Computed values

K2CdSnS4 (space group C2), (100) surface, 7.1 Å film by DFT-PBEsol → surface energy σ 0.2 J m-2
CCr2Zn (space group P6_3/mmc), neutral zinc monovacancy, 32-atom cell by DFT-r2SCAN → density of states N(E) averaged over approximately EF ± 0.4 eV 0.758 states/eV per atom, spin polarization near EF 25.55 %
MoO12Sc6 (space group R-3), manganese-on-scandium substitution, 1 in 18 by DFT-HSE06 → a 9.262 Å, unit-cell edge length c 8.666 Å, volumetric strain based on volume per atom -0.282 %
Ga3In5Se6Te2 (space group P3m1), arsenic-on-tellurium substitution (next to 3 In), 1 in 6 by r2SCAN+D3(BJ) → a 3.986 Å, unit-cell edge length c 33.33 Å, average distance from the dopant site to its 3 nearest neighbors 2.586 Å, volumetric strain based on volume per atom -1.344 %
H3O6P2Rb (space group P-1), silicon-on-phosphorus substitution (site 2 of 2), 1 in 4 by DFT-r2SCAN → total magnetic moment per cell 1 Bohr magnetons, largest local spin magnetic moment μ_spin 0.119 Bohr magnetons
chalcopyrite BCuS2, ruthenium-on-copper substitution, 1 in 10 by TASK → total magnetic moment per cell 1.019 Bohr magnetons, largest local spin magnetic moment μ_spin 0.725 Bohr magnetons
Pb2SeTe (space group P2/m), S substituting for Se (site 2 of 2), 1 in 6 by DFT-r2SCAN → substitution energy 0.1 eV
MgPtSc, (001) film, about 8 Å thick (on the ordered crystal's own axes) by BLYP → theoretical band gap 0.0 eV
F3Fr2HNi (space group Fmm2) by DFT-HSE06 → V/N 26 Å³ per atom
tetragonal perovskite NbO3Sr (space group I4/mcm) by PBEsol+DMFT → largest lasting magnetic moment of any d shell in the paramagnetic regime 0.172 Bohr magnetons, maximum instantaneous local moment of a d shell 1.493 Bohr magnetons
Au2InMg3 (space group P4/mmm) by DFT (LDA) (remark: doubtful) → density of states N(E) averaged over approximately EF ± 0.2 eV 0.328 states/eV per atom
O2RbSc, (110) film, about 10 Å thick (on the ordered crystal's own axes) by SCAN+rVV10 → ionization energy 4.5 eV
AuBiNi (space group F-43m), zinc-on-nickel substitution, 1 in 8 by DFT-HSE06 (remark: doubtful: it includes the strain energy of another functional's geometry) → substitution energy 0.0 eV
C4HfNbV2 (space group R3m), boron-on-carbon substitution (site 8 of 8), 12.5% B by DFT-r2SCAN → density of states N(E) averaged over approximately EF ± 0.4 eV 0.398 states/eV per atom
Br5CsRb4 (space group I4/mmm) by HISS+SOC → theoretical band gap 5.7 eV
Mo7Ti (space group P4/mmm), neutral molybdenum monovacancy (site 4 of 4), 32-atom cell, Ti-rich by DFT-PBEsol → formation energy 3.5 eV
CoCuH6K2 (space group P-3m1), (11-20) surface, 5.6 Å film by DFT (LDA) (remark: doubtful: it includes the strain energy of another functional's geometry) → surface energy σ 0.4 J m-2
Hf4CuGaC2 (space group P-6m2), Ni substituting for Cu, 1 in 4 by DFT-PBEsol → density of states N(E) averaged over approximately EF ± 0.4 eV 0.469 states/eV per atom
GeTiZr (space group P-62m), (10-10) surface, 6.1 Å film by DFT-r2SCAN → mean NN distance 2.677 Å, film thickness (nucleus to nucleus) 4.673 Å, minimum atomic pair distance r_min 2.575 Å
As2CaMg4P2Sr (space group Cmmm) by DFT-PBEsol (remark: doubtful: the gap is so narrow that the bands may be inverted) → mh* (harmonic average over directions) 0.379 m_e
Ca5Se6Sr (space group C2/m), arsenic-on-selenium substitution (site 1 of 2), 1 in 18 by r2SCAN+rVV10 → substitution energy 3.2 eV
AlAs4In6P3 (space group Cm), tin-on-arsenic substitution (site 4 of 4), 1 in 12 by DFT-PBEsol → a 6.712 Å, lattice parameter b 3.879 Å, unit-cell edge length c 22.88 Å, average distance from the dopant site to its 6 nearest neighbors 2.976 Å, volumetric strain based on volume per atom 1.107 %
CuMgP (space group P4/nmm), (001) surface, 18.3 Å film by DFT-r2SCAN → E_vac − E_CBM 2.4 eV
TaMnCo2 (space group Fm-3m), neutral Ta vacancy, 32-atom cell, from the pure elements by DFT-r2SCAN → formation energy 4.3 eV